Simulation summary

According to PBEsol (partly with r²SCAN force constants) + T-matrix and Boltzmann transport, Ca at the Si position in 4H-silicon carbide in P63mc (4H polytype, quasi-cubic (k) Si site, charge -2, no free-carrier scattering, 1e20 defects/cm³, averaged over directions) (remark: the same calculation in r2SCAN missed its lab check on dopants that give free carriers; the defect's scattering is probably a little low; from a small supercell, whose images affect the defect strongly) has a κ_lat at 300 K with the defect modeled as a pure force-constant perturbation of 184 W/m·K.